First-principles data

When the initial uptake of MoOF4 after the inhibitor acetic acid (100 Pa; a layer with a one-molecule gap in each cell wherever it stays) on bare TiN(100) vs. a-SiO2, σ(OH) = 4.1 nm⁻² (precursor at 10 Pa) is calculated with transition-state theory on r2SCAN+rVV10 (no better than guessing on published processes) (remark: this method missed its lab check on sticking probabilities; first steps on ideal surfaces, not a film's selectivity; one patch of a glass that a learned potential made; the limits are for a further step that takes 1 s or no time; the slab has a lower form; this approach missed its lab check on selectivity; uptake on TiN(100) is rough), the log₁₀ of uptake rate on TiN(100) over SiO2 (lower limit, 250 °C) is 0.3 and the upper estimate of the log10 relative uptake rate, TiN (100) versus SiO2, at 250 °C is 5.1.
When the reaction C2H2* → 2 CH* on Ir(111) precovered with 7.8 CH per nm² (1.03 nm² cell) is calculated with optB88-vdW//rev-vdW-DF2 (remark: not checked against measurements), the reaction energy for separately adsorbed reactants and products is -0.04 eV.
We ran HSE06//r2SCAN+rVV10 on initially bare α-Al2O3(0001), after adsorbing 7.3 HCl per nm² (1.37 nm² cell) (remark: a rebuilt layer, which a real surface needn't reach) and found that its VBM of the upper half of the slab vs. vacuum is -8.96 eV and its LUMO energy of the top half of the slab with respect to the vacuum level is -2.39 eV.
When one chlorine atom introduced into the amorphous Ti37Al27C36 structure (mean over cells, most stable site half filled in equilibrium with ideal Cl2 gas) is calculated with PBEsol on rescaled r2SCAN geometries (remark: not checked against measurements; a site's energy may be too low, if the glass itself settled; a most stable site has a host atom moved to another place, and a lower one may have been missed; a learned potential made the glass), the log₁₀ P (gas pressure P in bar) at 25 °C is -17.0, the log₁₀ P (gas pressure P in bar) at 100 °C is -11.8 and the log₁₀ P (gas pressure P in bar) at 400 °C is -2.7.